[DFT-PBE] ScBN2 (P3m1) (remark: without LO-TO splitting): ω_max(Γ) = 1062 cm^-1